DFT-PBEsol gives Mo adatom (single) on Mo(110), top layer Mo_3Cr in composition (remark: the added element's arrangement is assumed) a closest Cr separation at the energetically most favourable adsorption site of 2.19 angstrom, a height above the topmost atom of the clean surface at the most stable adsorption site of 1.65 angstrom, a net Bader charge at the lowest-energy adsorption site of -0.13 e and a magnitude of the adatom's Hirshfeld magnetic moment (spin only) at the lowest-energy site of 0.00 μ_B.
harmonic free energies on rev-vdW-DF2 predicts that an adlayer of NH3 on Ni/Si-terminated NiSi(010) (axes b < a < c) (1.16 nm² cell) (remark: not checked against measurements; rough, and ignores reactions) has a coverage in equilibrium with 10 Pa of NH3 at 200 °C of 0.0 per nm², a coverage in equilibrium with 10 Pa of NH3 at 300 °C of 0.0 per nm² and a coverage in equilibrium with 10 Pa of NH3 at 400 °C of 0.0 per nm².
r2SCAN-D4//ωB97X-D3(BJ) gives the gas-phase dissociative ionization e⁻ + Ta(NtBu)H3 → Ta(NtBu)H2 + H⁺ + 2 e⁻ (remark: not checked against measurements) a 0 K thermochemical threshold energy of 16.93 eV.
DFT (LDA) predicts that zinc blende GaN with Sc on 33.3% of the cation sites (stress-free, one quasi-random Ga32Sc16N48 cell) (remark: not checked against measurements) has an energy referenced to the wurtzite polymorph of 63.9 meV per formula unit.